{"compound": "MgRh3B", "space_group": "Amm2", "method": "r2SCAN", "interband part of Im ε(ω) at a photon energy of 3 eV": 10, "interband part of Im ε(ω) at a photon energy of 5 eV": 6.4}
{"compound": "Nb2VRh9", "space_group": "P4/mmm", "method": "r2SCAN", "interband part of Im ε(ω) at a photon energy of 0.5 eV": 22, "interband part of Im ε(ω) at a photon energy of 0.75 eV": 46, "interband part of Im ε(ω) at a photon energy of 1 eV": 58, "interband part of Im ε(ω) at a photon energy of 1.25 eV": 52, "interband part of Im ε(ω) at a photon energy of 1.5 eV": 61, "interband part of Im ε(ω) at a photon energy of 2 eV": 48}
{"compound": "Ca3Zn8Ga3", "space_group": "Immm", "method": "r2SCAN", "interband part of Im ε(ω) at a photon energy of 3 eV": 9.5, "interband part of Im ε(ω) at a photon energy of 5 eV": 5.0}
{"compound": "IrPd3", "space_group": "I4/mmm", "method": "r2SCAN", "interband part of Im ε(ω) at a photon energy of 3 eV": 12, "interband part of Im ε(ω) at a photon energy of 5 eV": 4.2}
{"compound": "Mg2RhGa8", "space_group": "P4/mmm", "method": "r2SCAN", "interband part of Im ε(ω) at a photon energy of 0.5 eV": 149, "interband part of Im ε(ω) at a photon energy of 0.75 eV": 97, "interband part of Im ε(ω) at a photon energy of 1 eV": 61, "interband part of Im ε(ω) at a photon energy of 1.25 eV": 46, "interband part of Im ε(ω) at a photon energy of 1.5 eV": 49, "interband part of Im ε(ω) at a photon energy of 2 eV": 32}
{"compound": "MnP-type MoAs", "space_group": "Pnma", "method": "r2SCAN", "interband part of Im ε(ω) at a photon energy of 0.5 eV": 49, "interband part of Im ε(ω) at a photon energy of 0.75 eV": 42, "interband part of Im ε(ω) at a photon energy of 1 eV": 36, "interband part of Im ε(ω) at a photon energy of 1.25 eV": 31, "interband part of Im ε(ω) at a photon energy of 1.5 eV": 28, "interband part of Im ε(ω) at a photon energy of 2 eV": 18}
{"compound": "Y2Mg", "space_group": "P4/mmm", "method": "r2SCAN", "interband part of Im ε(ω) at a photon energy of 3 eV": 9.4, "interband part of Im ε(ω) at a photon energy of 5 eV": 4.4}
{"compound": "Zr4BiSb", "space_group": "I4mm", "method": "r2SCAN", "interband part of Im ε(ω) at a photon energy of 3 eV": 12, "interband part of Im ε(ω) at a photon energy of 5 eV": 13}